{"compound": "rhombohedral Al7As3P2Sb2", "space_group": "R3m", "method": "GFN1-xTB (tight binding)", "lowest optical phonon at the zone centre (negative if imaginary) [cm⁻¹]": -36.14}
{"compound": "orthorhombic Al2GaInP4", "space_group": "Pmm2", "method": "r2SCAN", "formation energy [eV/atom]": -0.59}
{"compound": "monoclinic Ba2Er2O5", "space_group": "C2/m", "system": "+2.25% biaxial strain in the (010) plane", "method": "PBEsol", "lattice constant a [Å]": 12.45, "lattice constant b [Å]": 4.135, "lattice constant c [Å]": 7.144, "density [g/cm³]": 7.460, "mean distance to the nearest neighbour [Å]": 2.326, "shortest distance from O to its first shell of neighbours [Å]": 2.188}
{"compound": "trigonal ordered Ga0.5Al0.5N", "space_group": "P3m1", "method": "HSE06+BSE", "refractive index at 589 nm with excitons": 2.312}
{"compound": "monoclinic S2Se4Sn2Zr", "space_group": "C2/m", "system": "at 1 GPa", "method": "r2SCAN+D3(BJ)", "remark": "without LO-TO splitting", "highest zone-center phonon [cm-1]": 312}
{"compound": "tetragonal Cu2Ti3", "space_group": "I4/mmm", "method": "PBEsol", "formation energy [eV/atom]": -0.09}
{"compound": "tetragonal BaCuLa2", "space_group": "P4mm", "system": "on the lattice of BaLa2Ag", "method": "PBEsol", "resistivity from phonons at 300 K (in the basal plane) [μΩ cm]": 103.9, "resistivity from phonons at 300 K (along c) [μΩ cm]": 102.3, "electron-phonon coupling constant λ": 1.087, "electrons' mean free path at 300 K [nm]": 1.648}
{"compound": "CdMgSn", "space_group": "P4/nmm", "system": "on the lattice of CdMnSn", "method": "r2SCAN+rVV10", "mean distance to the nearest neighbour [Å]": 2.809, "mean distance from the Mg site to its 12 nearest neighbours [Å]": 2.986}
{"compound": "LaIrRh", "space_group": "Imma", "method": "PET-OMat-S (machine-learned potential)", "formation energy [eV/atom]": -0.70}
{"compound": "monoclinic Ca2Cl3N3Sr3Zn", "space_group": "Cm", "method": "r2SCAN", "volume [Å³/atom]": 20.2}
{"compound": "hexagonal B2Co3Sc", "space_group": "P6/mmm", "method": "WC", "density of states within about 0.2 eV of the Fermi level [states/eV per atom]": 0.531}
{"compound": "rhombohedral B3In2Sb5", "space_group": "R3m", "method": "PBEsol", "volume [Å³/atom]": 23.1}
{"compound": "trigonal Bi2CaMg2", "space_group": "P-3m1", "system": "-1.5% biaxial strain in the (0001) plane", "method": "PBEsol", "energy relative to the unstrained cell [meV/atom]": 3.688, "mean in-plane stress, positive in tension [GPa]": -1.335}
{"compound": "cubic ZnZr3", "space_group": "Pm-3m", "method": "LDA", "remark": "doubtful", "mean Fermi velocity [10⁵ m/s]": 3.141}
{"compound": "orthorhombic YScO3 (yttrium orthoscandate)", "space_group": "Imma", "system": "at 5 GPa", "method": "r2SCAN", "remark": "without LO-TO splitting", "highest zone-center phonon [cm-1]": 734}
{"compound": "Cd3Te2Cl2", "space_group": "I213", "method": "PBE0-1/3+SOC", "Poisson's ratio (Hill average)": 0.313, "longitudinal speed of sound in a polycrystal [km/s]": 2.281, "transverse speed of sound in a polycrystal [km/s]": 1.190, "elastic Debye temperature [K]": 126.6}